{"compound": "matlockite-type SrIF", "method": "PBE0", "net magnetic moment [μB/atom]": 0.00}
{"compound": "ScLi3S3", "space_group": "P6_3mc, #186", "method": "DFT (r2SCAN)", "net magnetic moment [μB/atom]": 0.00}
{"compound": "RbYO2", "space_group": "R-3m", "method": "DFT (PBE)", "net magnetic moment [μB/atom]": 0.00}
{"compound": "CaNi6Be6", "space_group": "I4/mmm", "method": "DFT (r2SCAN)", "net magnetic moment [μB/atom]": 0.00}
{"compound": "PdBi2Li8O10", "space_group": "C2/m, #12", "method": "DFT (r2SCAN)", "net magnetic moment [μB/atom]": 0.00}
{"compound": "LuNiAl", "space_group": "P-62m", "method": "DFT (r2SCAN)", "net magnetic moment [μB/atom]": 0.00}
{"compound": "BN", "space_group": "R3m, #160", "method": "vdW-DF-cx", "net magnetic moment [μB/atom]": 0.00}
{"compound": "MgO2H2", "space_group": "Fdd2, #43", "method": "rVV10", "net magnetic moment [μB/atom]": 0.00}
{"compound": "PdAg2F6", "space_group": "P-3m1, #164", "method": "r²SCAN+rVV10", "net magnetic moment [μB/atom]": 0.00}
{"compound": "Rh2CoFe", "space_group": "Fm-3m, #225", "method": "DFT (r2SCAN)", "net magnetic moment [μB/atom]": 1.89}
{"compound": "OsRe", "space_group": "Pmma, #51", "method": "DFT (PBE)", "net magnetic moment [μB/atom]": 0.00}
{"compound": "Ni6TaTi", "space_group": "Pmm2, #25", "method": "DFT (r2SCAN)", "net magnetic moment [μB/atom]": 0.00}
{"compound": "sperrylite (PtAs2)", "method": "DFT (PBE)", "net magnetic moment [μB/atom]": 0.00}
{"compound": "tetragonal LaVO4", "space_group": "I41/amd", "method": "DFT (PBE)", "net magnetic moment [μB/atom]": 0.00}
{"compound": "Tm3InB", "space_group": "Pm-3m", "method": "DFT (r2SCAN)", "remark": "4f moments left out", "net magnetic moment [μB/atom]": 0.00}
{"compound": "KSi2N3", "space_group": "P21/c", "method": "r²SCAN+rVV10", "net magnetic moment [μB/atom]": 0.00}